TaMo3C2N2 [P3m1] | DFT-r2SCAN | average volume per atom: 10 A^3/atom
KS [P-6m2] | DFT (LDA) | average volume per atom: 27 A^3/atom